Crystal	Space group	Case	Functional	Remark	Result	expt.
MgTi₂TaO₆	R3	under biaxial strain of +1.6% in the (0001) plane, other dimensions fixed	DFT-r2SCAN	doubtful: the average over energy may be far from the value at the Fermi level itself, and can even change the other way	DOS near E_F (about ±0.2 eV) 0.451 states/eV per atom	-
MnAl	Pm3̄m	(001) plane strained biaxially by +0.8%	LDA (VWN)	-	DOS near E_F (about ±0.2 eV) 1.065 states/eV per atom; average electron speed at the Fermi level 2.678 10⁵ m/s; spin polarization near E_F -82.17 %; maximum local spin moment 1.780 μ_B	unstrained MnAl (τ, P4/mmm): ordered moment = 1.94 μB (for Mn)
Zr3S4Te2	P3m1	-	DFT (LDA)	-	DOS near E_F (about ±0.2 eV) 0.274 states/eV per atom	-
Zn2GaAl	Pmma	-	optB88-vdW	-	DOS near E_F (about ±0.2 eV) 0.297 states/eV per atom	-
CrNiCo4Al2	R-3m	-	DFT (LDA)	-	DOS near E_F (about ±0.2 eV) 1.260 states/eV per atom; spin polarization near E_F 19.73 %; maximum local spin moment 1.361 μ_B	-
Mo₅Al₂C₂N	R3̄m	at 5 GPa	DFT-r2SCAN	-	DOS near E_F (about ±0.2 eV) 0.826 states/eV per atom	-
Nb5Ag2	I4/mmm	-1.2% biaxial strain in the (110) plane	DFT-r2SCAN	-	DOS near E_F (about ±0.2 eV) 0.815 states/eV per atom; energy relative to the unstrained structure 4.055 meV/atom; average in-plane stress (tensile positive) -2.940 GPa	-
Y₂AuMg	Fm3̄m	-	SCAN+rVV10	-	DOS near E_F (about ±0.2 eV) 0.676 states/eV per atom; average electron speed at the Fermi level 4.170 10⁵ m/s	-
Co2CuSn	Fm-3m	-	DFT-r2SCAN	-	DOS near E_F (about ±0.2 eV) 0.665 states/eV per atom; average electron speed at the Fermi level 3.149 10⁵ m/s	-
MoCo₄Al₅	P4/mmm	under biaxial strain of -3% in the (100) plane, other dimensions fixed	DFT-PBEsol	-	DOS near E_F (about ±0.2 eV) 0.573 states/eV per atom; energy relative to the unstrained structure 30.44 meV/atom; average in-plane stress (tensile positive) -14.51 GPa	-
Ti4FeRh	P4/mmm	-	WC	-	DOS near E_F (about ±0.2 eV) 0.857 states/eV per atom	-
NbCoCu4	F-43m	-	DFT-r2SCAN	doubtful: the average over energy may be far from the value at the Fermi level itself, and can even change the other way	DOS near E_F (about ±0.2 eV) 0.375 states/eV per atom	-
ordered ZnSe₀.₅Te₀.₅	Pmmn	-	OFR2	-	DOS near E_F (about ±0.2 eV) 0.305 states/eV per atom	-
Ir₂HgGa	Fm3̄m	-	DFT (LDA)	-	DOS near E_F (about ±0.2 eV) 0.347 states/eV per atom; average electron speed at the Fermi level 6.719 10⁵ m/s; Hill shear modulus 15.82 GPa; VRH Young's modulus 46.44 GPa; elastic stiffness constant C11 287.4 GPa; elastic stiffness constant C12 214.6 GPa	-
La₂Au₃Al₄Ge	P4̄m2	ε_[100] = -2%, uniaxial	DFT-HSE06	-	DOS near E_F (about ±0.2 eV) 0.304 states/eV per atom; energy relative to the unstrained structure 2.624 meV/atom; σ_uniaxial (tensile > 0) -2.174 GPa	-
ZnPbTi₄N₂	P6̄m2	(0001) plane strained biaxially by +1.6%	DFT-HSE06	-	DOS near E_F (about ±0.2 eV) 0.469 states/eV per atom; energy relative to the unstrained structure 6.190 meV/atom; average in-plane stress (tensile positive) 4.364 GPa	-